Computed values

Ba2LaMn2O7 in I4/mmm by r2SCAN meta-GGA -> volume per atom 13.4 Å³/atom
Cu<sub>5</sub>As in Cmmm, #65 by r2SCAN meta-GGA -> λ<sub>ep</sub>⟨(ħω)²⟩ 92.6 meV², r2SCAN logarithmically averaged phonon energy ħω_log 14.5 meV
In<sub>2</sub>SrP<sub>2</sub> in P6<sub>3</sub>/mmc, #194 by r²SCANh -> theoretical E<sub>g</sub>^dir 1.17 eV, theoretical band-gap energy (incl. SOC) 1.17 eV, theoretical density 4.80 g/cm³, ΔE vs. competing phases -73 meV atom⁻¹
Cu3TiTe4 in P-43m, (211) surface by DFT (PBEsol) -> surface formation energy 0.56 J m⁻²
Sn<sub>2</sub>Be<sub>2</sub>As<sub>3</sub>P in C2, #5 by r²SCAN's bands fitted to HSE06's (with spin-orbit coupling) -> E<sub>g</sub> of the adopted band structure in HSE06 with spin-orbit interaction 1.24 eV
K<sub>3</sub>SbTe<sub>3</sub> in P2<sub>1</sub>3, #198 by r2SCAN meta-GGA -> bulk elastic modulus 12 GPa
KSbP<sub>2</sub>Se<sub>6</sub> in P2<sub>1</sub>, #4 by rev-vdW-DF2 -> magnetization M 0.00 Bohr magnetons per atom
TiTe5 in Cmcm by r²SCAN, from the Fermi surface -> average Drude plasma frequency 2.34 eV
Ni<sub>2</sub>FeTi<sub>3</sub>P<sub>6</sub>O<sub>24</sub> in R3, #146 by r²SCAN+U -> heat of formation -2.53 eV per atom
BeCd<sub>3</sub>Te<sub>4</sub> in P-43m, #215 by Boltzmann equation in r²SCAN+rVV10 -> proportion of κ<sub>L</sub> due to wave-like phonon tunnelling at 300 K (Boltzmann equation, r2SCAN) 2.33 %, ratio of maximum to minimum directional lattice thermal conductivity at 300 K from the Boltzmann transport equation with the r2SCAN functional 1.00, lattice contribution to the thermal conductivity along the least conducting axis at 300 K, calculated by solving the BTE with the r²SCAN functional 4.49 W/(m K), average phonon linewidth-to-frequency ratio at 300 K from the Boltzmann transport equation with r2SCAN 1.24 %, κ<sub>l</sub>,avg (300 K, phonon BTE, r2SCAN) 4.49 W/(m K)
AlZn<sub>2</sub>O<sub>2</sub>N in Cmc2<sub>1</sub>, #36 by Boltzmann equation in the hybrid HSE06 -> relative coherence contribution to the lattice thermal conductivity at 300 K (BTE, HSE06) 0.74 %, κ<sub>ph</sub> anisotropy ratio (max/min, 300 K, HSE06-BTE) 1.12, lowest principal lattice thermal conductivity (LTC) at 300 K from an HSE06 phonon BTE calculation 24.05 W/(m K), average phonon linewidth-to-frequency ratio at 300 K from the Boltzmann transport equation with HSE06 1.03 %, HSE06 lattice thermal conductivity κ<sub>lat</sub> at 300 K, averaged over x, y and z 25.84 W/(m K)
LiBC in P6<sub>3</sub>/mmc, #194, start: r²SCAN by G₀W₀@r²SCAN -> minimum direct G0W0 band gap (r2SCAN starting point) 2.05 eV, difference between the direct and fundamental band gaps (G0W0 from r2SCAN) 0.35 eV